- Y5GaGe3 (Cm): r²SCAN+D3(BJ)-ATM electronic density of states near the Fermi level (within about 0.4 eV) 0.631 states/eV per atom, ΔE_mix vs. C2/m Y5Ga4 and C2/m Y5Ge4 -19.48 meV/atom
- URh2B2C (I4/mmm), La substituting for U, 11.1% La: GGA-PBEsol electronic density of states near the Fermi level (within about 0.4 eV) 0.971 states/eV per atom, spin polarization P close to the Fermi level 58.65 %, net μ_spin per cell 14.59 μ_B, highest spin magnetic moment among all atomic sites 1.590 μ_B
- Hf6Al2N (Fm-3m): r²SCAN formation enthalpy -0.6 eV/atom
- YNiIn (P-62m), (10-10) slab, d_slab = 19.1 Å: r²SCAN avg. NN distance rNN 2.749 Å, slab thickness between the outermost nuclei 17.59 Å, minimum atomic pair distance r_min 2.647 Å
- Mg2CoAs2O8 (P-1): PBEsol+DMFT largest persistent d-electron local moment in the paramagnet 2.887 μ_B, largest instantaneous d-electron local moment 2.913 μ_B
- NiTa2O6 (P4_2/mnm): r²SCAN formation enthalpy -2.7 eV/atom
- Ca2Cu4GaSi3 (P-4m2), Ca_Cu^0 (site 1 of 3), 30-atom host supercell, chemical potentials taken from the elemental phases: HSE (remark: doubtful: it includes the strain energy of another functional's geometry) E_form 2.3 eV
- MgBe2Te3 (Cc): HSE formation enthalpy -0.6 eV/atom
- Pd7Ge (Fm-3m), V_Pd^0 (next to 12 Pd), 32-atom supercell, Pd-rich conditions: vdW-DF2 E_form 0.8 eV
- SrRhGa (P4/nmm): PET-MAD-S 1.6 (machine-learned potential) isotropic shear modulus μ (Hill approximation) 29.46 GPa, E_VRH 69.81 GPa, C11 115.5 GPa, C12 30.53 GPa, C13 19.41 GPa, C33 31.48 GPa
- m-LaNbO4, Sr_La, 1 of 4 replaced: PET-OMat-S+D3(BJ) (machine-learned potential) energy of substitution 3.7 eV
- V4N2PAs (P-6m2): PBEsol+DMFT largest persistent d-electron local moment in the paramagnet 0.303 μ_B, largest instantaneous d-electron local moment 1.839 μ_B, mass enhancement factor 1.354